Task: estimate the DFT-LDA result for Zr2AuC (space group P63/mmc).
Answer: cell volume per atom 16.2 Å^3/atom

Task: estimate the SCAN+rVV10 result for MgAu2Al (space group P4/mmm).
Answer: cell volume per atom 16.1 Å^3/atom